First-principles data

With r2SCAN+rVV10, we obtain for Au8Al (I4/mmm) (remark: doubtful) a density of states within about 0.2 eV of the Fermi energy of 0.311 states/eV per atom.
Calculations on Zn3Mo (Pmm2, no. 25) (constrained to the MoPd3 lattice) with PBEsol yield a density of states within about 0.2 eV of the Fermi energy of 0.385 states/eV per atom, an average Fermi velocity of 4.311 10⁵ m/s, a ħω_p (directional average) of 3.855 eV and a direction-averaged ρλ of 16.54 10⁻¹⁶ Ω m².
Calculations on AlB3N3Sb (Cm, no. 8) with HSE06 yield a density of states within about 0.2 eV of the Fermi energy of 0.083 states/eV per atom.
With OFR2, we obtain for Ca2Au2AsBi (P3m1, no. 156) a density of states within about 0.2 eV of the Fermi energy of 0.085 states/eV per atom.
Calculations on Ag3BiTe4 (I4/mmm) (on the lattice of In3BiTe4) with PBEsol (remark: doubtful) yield a density of states within about 0.2 eV of the Fermi energy of 0.678 states/eV per atom.
With LDA, we obtain for SnSe (P3m1, no. 156) a density of states within about 0.2 eV of the Fermi energy of 0.076 states/eV per atom.
With optB86b-vdW, we obtain for In2PdLaSi (Imm2, no. 44) a density of states within about 0.2 eV of the Fermi energy of 0.267 states/eV per atom.
Calculations on CoLa3Sb (Pm-3m, no. 221) with HISS yield a density of states within about 0.2 eV of the Fermi energy of 0.618 states/eV per atom.